We ran B3LYP-D4/C-PCM on the second transition state in the aqueous cleavage of the Si-O bond of Si(OH)3-OH by HF with H3PO4 (3 further explicit waters, etchant at 1 mol/L, its parts already together, associative path; at this point: H transfer) and found that its magnitude of the imaginary vibrational frequency is 514 cm⁻¹. We ran r2SCAN+rVV10 with PBEsol's Born charges and ε∞ on Pb-alloyed CaTiO3 perovskite with 1 Pb on the Ca sublattice per 8 formula units (stress-free, space group Pm, pseudocubic axes a ≤ b ≤ c, single domain at 0 K and fixed strain) (remark: this method missed its lab check; the perovskite cell's tilts and polarity may come from its cation order; the cell is polar, so this may be a frozen ferroelectric's response; r2SCAN+rVV10 overestimates undoped CaTiO3's permittivity) and found that its lowest principal value of the static dielectric constant κ is 153, its median eigenvalue of the static permittivity tensor ε_s is 292 and its largest eigenvalue of the static dielectric tensor is 355. When the reaction Ru(EtCp)(dmpd)* → Ru(dmpd)* + (EtCp)* on Ru(10-15) precovered with 1.2 (EtCp) per nm² (1.69 nm² cell, dmpd: 2,4-dimethylpentadienyl) is calculated with rev-vdW-DF2 (remark: this method missed its lab check on clean surfaces' barriers; the barrier may be far too high, as the path may not begin at the reactant's lowest pose; the saddle is mainly another motion than the bond's breaking), the activation energy from the adsorbed reactant is 1.08 eV and the transition-state energy referenced to the vapour-phase reactant is -2.69 eV. We ran ωB97M(2) with measured sublimation enthalpies on the reaction Ir(acac)(CO)2(g) + 1/2 CH3OH(g) → Ir(s) + Hacac(g) + 1/2 HCHO(g) + 2 CO(g) (Hacac: acetylacetone (enol), acac: acetylacetonate) (remark: the same calculation in ωB97M-V missed its lab check) and found that its enthalpy of reaction at 298 K is 1.71 eV. We ran r2SCAN on HSE06 geometries on a nearest-neighbor Mg_B–Mg_B pair in cubic BN (#216) (charge 0, spin 1, about C2v symmetry, nucleus: B with 4 N at 1.50 to 1.63 Å, 3.44 Å from the atom with the most spin, mean of 2 alike) (remark: probably depends on the cell's size) and found that its ¹¹B quadrupolar coupling constant C_Q is -0.69 MHz and its Voronoi atomic spin population ρ is -0.002 electrons. We ran PBEsol on the band of the O-H stretch of OH bonded to Hf (one mode per cell) at the reacting site before the step O-H* + WF6 → O-WF5* + HF on hydroxylated monoclinic HfO2(-111), with 2.3 terminal OH and 2.3 bridging OH per nm² (1.3 nm² cell) (remark: not checked against measurements; other bonds also changed, which the equation doesn't show) and found that its integrated IR absorption intensity per cell, polarised along the surface normal is 10 km/mol. We ran r2SCAN on V at the Σ3 (111)[1-10] symmetric tilt grain boundary in bcc Mo (one solute atom per 0.69 nm²) (remark: not checked against measurements) and found that its free-surface segregation energy, ΔE_seg^FS, relative to substitutional solute in bulk Mo, with the solute where cleavage leaves it (negative = segregation favored) is 0.21 eV. When a Si atom (bonded to 3 C and N) of intact adsorbed SiMe3(NMe2) on adsorbate-free β-Si3N4(10-10) (coverage 0.76 per nm²) is calculated with HSE06 ΔSCF on r2SCAN+rVV10 geometries (remark: its lab check passed, but had no case like this; a bond of the surface opens), the BE(Si 2p3/2) relative to E_vac of the surface prior to adsorption (single-line experimental calibration) is 107.25 eV and the Si 2p3/2 core-level shift with respect to the substrate line is -0.19 eV. We ran r2SCAN+rVV10 on antipolar orthorhombic (Pbca) ZrO2 with La on 6.25% of the cation sites and compensating vacancies on 1.56% of the O sites (clamped to the polar phase's (111) plane at +2% biaxial strain, in its own lowest orientation, one quasi-random Zr30La2O63 cell) and found that its La effective coordination number is 6.8, its average bond length of La is 2.421 angstrom, its Zr effective coordination number is 6.6, its average bond length of Zr is 2.158 angstrom, its O effective coordination number is 3.3 and its average bond length of O is 2.163 angstrom. We ran binary-encounter-Bethe (BEB) theory on G0W0 levels//ωB97X-D3(BJ) on gaseous SnH3(SiMe3) (name: trihydrido(trimethylsilyl)tin) (remark: not checked against measurements) and found that its rate coefficient for ionization by electron impact (Maxwell–Boltzmann distribution, k_BT_e = 2 eV) is 5.5e-16 m³/s, its rate coefficient for ionization by electron impact (Maxwell–Boltzmann distribution, k_BT_e = 3 eV) is 4.5e-15 m³/s, its rate coefficient for ionization by electron impact (Maxwell–Boltzmann distribution, k_BT_e = 5 eV) is 2.9e-14 m³/s and its rate coefficient for ionization by electron impact (Maxwell–Boltzmann distribution, k_BT_e = 10 eV) is 1.4e-13 m³/s. We ran r2SCAN on HSE06 geometries on a nearest-neighbor Zr_Al–H_i pair in alpha-Al2O3 (#167) (charge -2, spin 1, about C3 symmetry, nucleus: Zr with 1 H at 1.78 Å and 6 O at 2.15 to 2.26 Å, part of the defect and with the most spin) (remark: hardly checked against measurements for such a metal; the orbital term is left out, and may be large; the isotropic part lacks core polarization; in a test radical the isotropic part was over 25% off the all-electron value) and found that its ⁹¹Zr dipolar hyperfine term T (A∥ = a_iso + 2T) is 6.90 MHz. We ran r2SCAN+rVV10//rev-vdW-DF2 on the reaction SiH3N(CH3)2* → SiH2N(CH3)2* + H* on Si-terminated tetragonal WSi2(112) precovered with 4.0 N(CH3)2 per nm² (1.24 nm² cell) (remark: the same calculation in rev-vdW-DF2 missed its lab check on clean surfaces' barriers; it binds differently on the clean surface) and found that its transition-state destabilisation relative to the clean surface, both energies referenced to the gas (positive = less stable) is 1.82 eV. We ran DD-PBE0 on HSE06 geometries on Mo on In's site next to a vacancy of In in bixbyite In2O3 (Ia-3) (charge +1, spin 1/2, on the In site with 6 O at a mean 2.18 Å and the In site with 6 O at a mean 2.19 Å, about C1 symmetry, nucleus: In with 6 O at 2.15 to 2.20 Å, 4.51 Å from the atom with the most spin) (remark: this charge is never the stable one; the isotropic part lacks core polarization) and found that its Fermi contact hyperfine parameter a of ¹¹⁵In is -21.2 MHz and its ¹¹⁵In anisotropic HF coupling A_aniso (A∥ = A_iso + 2A_aniso) is 1.14 MHz. We ran r2SCAN+rVV10 on HF/hexagonal La2O3(0001) at 11.6 HF nm⁻², from the clean surface (1.20 nm² cell) (remark: a rebuilt layer, which a real surface needn't reach; from a provisional projection) and found that its initial mean ICOHP of the O–La back bonds that survive modification, for surface O that ends up lifted and bonded to 2 added H is -3.25 eV and its mean ICOHP per surviving O–La back bond on the modified surface (lifted surface O bonded to 2 of the added H atoms) is -2.30 eV. We ran rev-vdW-DF2 on the reaction Al(hfac)(CH3)* → Al(hfac)* + CH3* on Al/Cu-terminated θ-CuAl2(101) (hfac: hexafluoroacetylacetonate) (remark: this method puts whole depositions too far uphill) and found that its energy change of the surface reaction, each species adsorbed on its own is 0.58 eV. When wurtzite-type ZnO with sodium substituted on 25% and aluminum on 25% of the cation sites (stress-free, one quasi-random Zn24Na12Al12O48 cell) is calculated with PBEsol (remark: not checked against measurements), the longitudinal sound velocity v_33^D is 6.29 km s⁻¹.